Calculated properties

| compound | space group | case | method | remark | result | experiment |
|---|---|---|---|---|---|---|
| amorphous 2:1:1 indium-gallium-zinc oxide | - | In atom (bonded to 6 O at 2.07 to 2.40 Å), melt-quench model no. 1, without defects | LAK on r²SCAN geometries | such values missed their lab check, which had only other elements; a learned potential made the glass | quadrupole coupling C_Q of ¹¹⁵In 261 MHz | - |
| amorphous oxide of In and Ga in the atomic ratio 1:5 | - | Ga atom (neighbours O at 1.88, 1.92, 1.93, 1.96 and 2.04 Å; nearest metal Ga at 2.87 Å; 5.18 Å from the defect) at interstitial H (charge 0; as a hydroxyl; nearest metals Ga at 2.1 Å, Ga at 2.4 Å, In at 2.7 Å, Ga at 2.7 Å and Ga at 3.3 Å) | r2SCAN | a learned potential made the glass; this form is never the stable one in HSE06 | net s spin on the atom (in its PAW sphere) 0.005 electrons; net p spin on the atom (in its PAW sphere) 0.004 electrons; net d spin on the atom (in its PAW sphere) 0.001 electrons | - |
| bulk SnF4 | I4/mmm | etch reaction SnF4(s) + 4 Hhfac(g) → Sn(hfac)4(g) + 4 HF(g) | r²SCAN+rVV10 | - | overall reaction energy per atom removed 1.68 eV | - |
| amorphous SiO₂ surface bearing 4.1 OH groups per nm² | - | reaction Mo(CO)6 → Mo(CO)5* + CO at a full inhibitor layer of butanoic acid (bound by nPrCOOH + OH* → C4H7O2* + H2O; 3.4 per nm²), supercell area 1.45 nm², p_gas = 10 Pa | transition-state theory on optB88-vdW//r²SCAN+rVV10 | not checked against measurements; one patch of a glass that a learned potential made; the slab has a lower form; with estimated vibrations | log10 of the net rate per site in s⁻¹, ignoring competing reactions (150 °C) -10.2; log10 of the net rate per site in s⁻¹, ignoring competing reactions (250 °C) -8.4; log10 of the net rate per site in s⁻¹, ignoring competing reactions (350 °C) -7.1 | - |
| amorphous oxide of Ga and Zn in the atomic ratio 1:1 | - | O atom (bonded to 1 Ga and 3 Zn; 2.96 Å from the defect) at an O vacancy (charge +2; the missing O was bonded to 1 Ga and 3 Zn; nearest metals Ga at 2.1 Å, Zn at 2.2 Å, Zn at 2.2 Å, Zn at 2.2 Å and Ga at 3.0 Å) | LAK on r²SCAN geometries | such values missed their lab check; a learned potential made the glass; includes a lasting rearrangement of the glass; the sign means little, as η is near 1 | quadrupole coupling C_Q of ¹⁷O -1.66 MHz | - |
| amorphous 1:3:2 indium-gallium-zinc oxide | - | O atom (bonded to 1 Ga and 2 Zn at 1.81 to 1.94 Å), melt-quench model no. 3, without defects | r²SCAN with semicore states | such values missed their lab check; a learned potential made the glass | quadrupole coupling C_Q of ¹⁷O 5.02 MHz | - |
| amorphous InGaZnO₄ with 6.9 OH groups per square nanometer | - | reaction O-ZrCl3* + H2O → O-ZrCl2(OH)* + HCl (co-reactant's ligand exchange; following O-H* + ZrCl4 → O-ZrCl3* + HCl; the grafted Zr is bonded to one O and one OH of the surface), slab model with a 1.16 nm² lateral cell | transition-state theory on HSE06-D3(BJ)//r²SCAN+rVV10 | r2SCAN+rVV10 missed its lab check on barriers; a higher saddle may lie on the way; one patch of a glass that a learned potential made; other bonds change too; the products lie above the transition state; the reference surface relaxed to a lower form | log10 of the rate of crossing the barrier in s⁻¹ (from the gas at 1 Torr, per free site, 200 °C) 0.4; log10 of the rate of crossing the barrier in s⁻¹ (from the gas at 1 Torr, per free site, 300 °C) 0.9; log10 of the rate of crossing the barrier in s⁻¹ (from the gas at 1 Torr, per free site, 400 °C) 1.3; log10 of the rate constant of crossing the barrier in s⁻¹ (from the adsorbed state, 100 °C) -1.6; log10 of the rate constant of crossing the barrier in s⁻¹ (from the adsorbed state, 200 °C) 1.6; log10 of the rate constant of crossing the barrier in s⁻¹ (from the adsorbed state, 300 °C) 3.7 | - |
| 4H-silicon carbide | - | Co atom occupying a Si lattice site, 4H polytype, charge -2, spin 3/2, on the hexagonal site of Si, about C3v symmetry, nucleus: Si with 4 C at 1.82 to 1.91 Å, 3.07 Å from the atom with the most spin, mean of 6 alike | r²SCAN on HSE06 geometries | the isotropic part lacks core polarization | isotropic ²⁹Si hyperfine coupling a -2.89 MHz; axial ²⁹Si hyperfine coupling b (A∥ = a + 2b) -0.35 MHz | - |
| gas-phase dissociative ionization e⁻ + Ti(NEtMe)3 → Ti(NEtMe)2 + NEtMe⁺ (rearranged) + 2 e⁻ | - | - | B2GP-PLYP-D3(BJ)//ωB97X-D3(BJ) | not checked against measurements | thermochemical threshold energy at 0 K 8.78 eV | - |
| α-Al₂O₃(0001) slab with a fluorinated surface holding 10.2 F per nm² | - | reaction Al(Me2amd)* + F* + H(Me2amd)(g) → Al(Me2amd)2* + HF(g) (Me2amd = N,N'-dimethylacetamidinate) at a top Al atom (originally bonded to 3 F and 3 O), with surface reconstruction, 1.37 nm² surface cell | RPBE//r²SCAN+rVV10 | not checked against measurements; the starting site has a lower form; the surface has many rebuilt forms, and lower ones may exist | reaction energy of the ligand's uptake 1.09 eV | - |
| HfO2 | Pca21 | vacancy of Hf, net spin 0 μB at charge -2 and 1 μB at charge -3, in a metastable form at charge -3 | HSE06 | a lower electronic state was found; one charge is never the lowest (negative U); one vibration describes it poorly; from an extrapolated curve; such values missed their lab check | Huang Rhys factor (charge -3, from the geometry of charge -2) 94 | - |
| free pair of neutral cobalt and barium atoms | - | lowest-energy electronic solution found, head-on encounter, energy as E_CM | scalar-relativistic PBE0 | not checked against measurements | distance of closest approach (at 1000 eV) 0.629 Å; distance of closest approach (at 3000 eV) 0.452 Å | - |
| beta-silicon nitride | - | P atom occupying a Si lattice site complexed with H in an interstitial position, charge -1, spin 1/2, about C1 symmetry, nucleus: Si with 4 N at 1.73 to 1.75 Å, 2.91 Å from the atom with the most spin | PBEsol on HSE06 geometries | this charge is never the stable one | net spin on the atom (in its Voronoi cell) 0.017 electrons | - |
| rutile (titanium dioxide) | - | Zn in an interstitial position | DD-RSH-CAM | a lower state may be missing; this method missed its lab check | transition level above valence band (+2/+1) 3.49 eV; transition level below conduction band (+2/+1) 0.59 eV | - |
| amorphous In₂O₃ | - | O atom (of a hydroxyl; neighbours In at 2.24 Å (which has 6 O), In at 2.27 Å (6 O); H at 0.985 Å; 0.99 Å from the defect) at interstitial H (charge -1; as a hydroxyl; nearest metals In at 2.6 Å, In at 2.7 Å, In at 3.0 Å, In at 3.1 Å and In at 3.2 Å) | r2SCAN | such values missed their lab check; a learned potential made the glass; it may ionize in a larger cell; metals trap two of the electrons, and in HSE06 such forms are almost never as stable as charge +1; includes a lasting rearrangement of the glass | quadrupole coupling C_Q of ¹⁷O -5.24 MHz; field-gradient asymmetry η 0.53 | - |
| a vacancy of Se beside a vacancy of Se in the same plane in free-standing monolayer SnSe (puckered) | - | - | r²SCAN+rVV10 | not checked against measurements | binding energy (positive if they attract) (between neutral defects) 0.29 eV | - |
| beta-gallium oxide | C2/m | Cl atom occupying an O lattice site complexed with a N atom occupying an O lattice site, charge state 0, at two O sites coordinated by 3 Ga at 1.84–1.94 Å and 4 Ga at 1.87–2.07 Å, respectively | r2SCAN | such values missed their lab check, which had only other elements | initial-state Ga 2p binding-energy shift from the perfect crystal (mean over 2 atoms 1.7 Å from the defect's centre) 0.06 eV; initial-state Ga 2p binding-energy shift from the perfect crystal (one atom 2.6 Å from the defect's centre) -0.26 eV; initial-state Ga 2p binding-energy shift from the perfect crystal (one atom 3.2 Å from the defect's centre) -0.35 eV; initial-state Ga 2p binding-energy shift from the perfect crystal (one atom 3.4 Å from the defect's centre) 0.78 eV | - |
| orthorhombic Zr₃AlN | Cmcm | crystal structure from r2SCAN, cell edges a, c, b in order of increasing length | r²SCAN + Boltzmann transport with a constant mean free path | this method missed its lab check; so anisotropic that a polycrystal's value can lie far from the mean | ordinary weak-field Hall coefficient at 295 K (negative if electron-like) (field along a) 13.4 ×10⁻¹⁰ m³/C; ordinary weak-field Hall coefficient at 295 K (negative if electron-like) (field along b) 1.21 ×10⁻¹⁰ m³/C; ordinary weak-field Hall coefficient at 295 K (negative if electron-like) (field along c) -1.72 ×10⁻¹⁰ m³/C; ordinary weak-field Hall coefficient at 295 K (negative if electron-like) (averaged over directions) 4.29 ×10⁻¹⁰ m³/C | - |
| fcc Cu Σ5 (310)[001] symmetric tilt grain boundary with Co segregant | - | dopant on Cu site, 4.95 dopant atoms/nm² | PBEsol + Landauer transport | the same calculation in r2SCAN missed its lab check on pure metals' clean boundaries; the functionals differ widely on the added resistance; what a magnetic solute adds depends strongly on the functional | specific resistance of one spin channel alone (spin up) 0.370 fΩ m²; specific resistance of one spin channel alone (spin down) 1.87 fΩ m² | - |
| rhombohedral lanthanum aluminate | - | La-site vacancy complexed with an O-site vacancy, charge -1, atom: Al with 6 O at 1.86 to 1.95 Å, 3.2 Å from the defect | r2SCAN | - | Bader charge of Al (ground state) 2.52 e; change in the Bader charge of Al (from the perfect crystal) 0.00 e | - |
| the gas-phase dissociative ionization e⁻ + FeCpCl(CO)2 → FeCp(CO)2 + Cl⁺ + 2 e⁻ | - | - | B2GP-PLYP-D3(BJ)//ωB97X-D3(BJ) | not checked against measurements; spin-contaminated | thermochemical threshold energy at 0 K 15.66 eV | - |
| Rh(CH₃)(CO)₂* dissociation into Rh(CO)₂* and CH₃* on the Al/Rh-terminated RhAl(110) surface | - | - | harmonic transition-state theory on r²SCAN+rVV10//rev-vdW-DF2 | the same calculation in rev-vdW-DF2 missed its lab check on barriers | log10 of the forward rate constant in s⁻¹ (200 °C) 8.4; log10 of the forward rate constant in s⁻¹ (300 °C) 9.1; log10 of the forward rate constant in s⁻¹ (400 °C) 9.5; log10 of the backward rate constant in s⁻¹ (300 °C, per site at unit coverages) 4.7 | - |
| MnP-type NiSi | Pnma | Hf on Ni's site | PBEsol | not checked against measurements | lowest principal value of the elastic dipole (positive if it expands the crystal) 15.2 eV; middle principal value of the elastic dipole (positive if it expands the crystal) 16.7 eV; highest principal value of the elastic dipole (positive if it expands the crystal) 17.8 eV | - |
| the Σ17 (410)[001] symmetric tilt grain boundary in diamond-cubic Si | - | - | r2SCAN | not checked against measurements | work of separation 2.43 J/m² | - |
| O-loss channel forming BI⁻ in DEA to gaseous BOI | - | - | B2GP-PLYP-D3(BJ)//ωB97X-D3(BJ) | not checked against measurements | thermochemical threshold energy at 0 K 8.00 eV | - |
| gas-phase dissociative ionization e⁻ + Hf(MeCp)2(OMe) → Hf(MeCp)2⁺ + OCH3 + 2 e⁻ | - | - | r²SCAN-D4//ωB97X-D3(BJ) | not checked against measurements | thermochemical threshold energy at 0 K 10.13 eV | - |
| gas-phase dissociative attachment (e + GeF(OH)₃ → OH + GeF(OH)₂⁻) | - | - | PBE0-D3(BJ)//ωB97X-D3(BJ) | not checked against measurements | thermochemical threshold energy at 0 K 1.51 eV | - |
| formation of a rearranged VH₂⁺ ion via e⁻ + V(O)H₂ → VH₂⁺ + O + 2e⁻ in the gas phase | - | - | CCSD(T)//ωB97X-D3(BJ) | not checked against measurements; a large triples correction | thermochemical threshold energy at 0 K 13.54 eV | - |
| 180° wall with an (010) wall plane in the polar o-phase (Pca2_1) of ZrO₂ | - | tetragonal pattern unchanged, polar layers kept in register, +2% biaxial strain in the plane normal to the polar axis | LDA on r²SCAN+rVV10 geometries | not checked against measurements | wall energy 298.5 mJ/m²; barrier for the whole wall to move one step (with oxygen staying in its cation tetrahedron) 19.5 mJ/m² | - |
| the gas-phase dissociative ionization e⁻ + SnCl2(OMe) → SnCl2 + OCH3⁺ (rearranged) + 2 e⁻ | - | - | B2GP-PLYP-D3(BJ)//ωB97X-D3(BJ) | not checked against measurements | thermochemical threshold energy at 0 K 8.45 eV | - |
| surface-bound SiBrCH₃ on (101̄1)-oriented hexagonal MoSi₂ with silicon termination | - | - | rev-vdW-DF2 | this method missed its lab check; some starts fell apart, so it may be short-lived | formation energy (against CH4(g), SiH4(g), HBr(g) and H2(g)) -1.65 eV | - |
| tetragonal Ir₃Si | I4/mcm | - | optB88-vdW//rev-vdW-DF2 | - | formation energy -0.31 eV per atom | formation enthalpy = -0.398 eV/atom (298 K) |